Simulation summary

Formula, Functional, Distance to the nearest Mo atom (at its lowest site) [Å], Height above the clean surface's outermost atom (at its lowest site) [Å], Bader charge (at its lowest site) [e], Magnitude of its Hirshfeld spin moment (at its lowest site) [μB]
individual F atom on the (100) surface of Mo, PBEsol, 2.11, 1.54, -0.71, 0.00